## BiSbTe<sub>3</sub>, nanosheet, ε = +4% along the shortest lattice translation, zero transverse strain
PBEsol results
conduction-band effective mass: 0.09 mₑ

## monoclinic lanthanum lutetium oxide (LaLuO<sub>3</sub>) [No. 13]
HISS results
conduction-band effective mass: 1.37 mₑ

## tetragonal Tl<sub>4</sub>O<sub>5</sub>Te [No. 87]
r2SCAN results
conduction-band effective mass: 0.38 mₑ

## tetragonal RbLiZnTe<sub>2</sub> [No. 119], in the KLiZnTe<sub>2</sub> lattice
HSE06 results
conduction-band effective mass: 0.19 mₑ

## rhombohedral Zn<sub>3</sub>InAlSe<sub>6</sub> [No. 146], biaxial ε<sub>∥</sub> = +1.5%, (0001) plane
r2SCAN results
conduction-band effective mass: 0.17 mₑ

## rhombohedral CdIn<sub>4</sub>P<sub>4</sub>S [No. 160], biaxial ε<sub>∥</sub> = +2%, (0001) plane
r2SCAN results
conduction-band effective mass: 0.07 mₑ

## CuAg2NbS3Te [Cc]
r2SCAN results
conduction-band effective mass: 1.21 mₑ

## triclinic C<sub>4</sub>H<sub>4</sub>N<sub>2</sub>O<sub>3</sub> [No. 2], under 1.5 GPa pressure
r2SCAN+D3(BJ) results
conduction-band effective mass: 2.01 mₑ

## Si3CO8 [C2]
PBEsol results
conduction-band effective mass: 0.60 mₑ

## O1-NiO2 [P-3m1], +3% uniaxial strain along [0001]
mTASK results
conduction-band effective mass: 1.15 mₑ

## trigonal Y<sub>2</sub>NOCl [No. 156]
r2SCAN results
conduction-band effective mass: 0.55 mₑ

## rhombohedral BaAl<sub>2</sub>TiO<sub>6</sub> [No. 155]
LDA results
conduction-band effective mass: 0.97 mₑ